When GaIn5As3Sb3 (Pmm2) (+2.4% uniaxial strain along [100]) is calculated with N12, the calculated band gap is 0.00 eV.

We ran DFT-r2SCAN on Sc2Rh4ZnGe (R-3m) and found that its elastic constant C33 is 300.7 GPa, its elastic constant C44 is 80.33 GPa, its Poisson's ratio (Hill average) is 0.299, its longitudinal speed of sound in a polycrystal is 5.688 km/s, its transverse speed of sound in a polycrystal is 3.048 km/s and its elastic Debye temperature is 413.4 K.

We ran DFT-HSE06 on Mg6SnO8 (Fm-3m) (+0.75% biaxial strain in the (001) plane) and found that its density is 4.164 g/cm³, its mean distance to the nearest neighbour is 2.082 Å, its shortest distance from Mg to its first shell of neighbours is 2.120 Å, its longest distance from Mg to its first shell of neighbours is 2.151 Å and its strain normal to the (001) plane is -0.571 %.

We ran DFT-PBEsol on MnPdNiGa (I-4m2) (+2% biaxial strain in the (001) plane, other dimensions held) and found that its density of states within about 0.2 eV of the Fermi level is 0.396 states/eV per atom, its mean Fermi velocity is 4.800 10⁵ m/s, its spin polarisation near the Fermi level is 2.48 %, its largest spin moment on one atom is 3.529 μB, its magnetocrystalline anisotropy (positive for an easy axis) is -0.098 meV/atom and its magnetocrystalline anisotropy per volume (positive for an easy axis) is -1.176 MJ/m³.

When In3AlGa2P3Sb3 (P31m) (on the lattice of In3AlGa2As3Sb3) is calculated with PET-MAD-S 1.6 (machine-learned potential), the elastic constant C44 is 22.34 GPa, the Poisson's ratio (Hill average) is 0.241, the longitudinal speed of sound in a polycrystal is 4.200 km/s, the transverse speed of sound in a polycrystal is 2.455 km/s and the elastic Debye temperature is 264.5 K.

We ran rVV10 on PS (P-3m1) and found that its calculated band gap is 0.17 eV.

We ran DFT-HSE06 on SnY4S7 (P-3m1) and found that its calculated band gap is 2.07 eV.

We ran MACE-MPA-0 (machine-learned potential) on Ru2PtNiAl4 (P4mm) and found that its lowest optical phonon at the zone centre (negative if imaginary) is 73.10 cm⁻¹.